Computed values

| Crystal | Space group | Theory | Highest spin moment in any atom-centred sphere [μB] |
|---|---|---|---|
| Tl2AgNpS4 | P2/m | r2SCAN meta-GGA | 2.62 |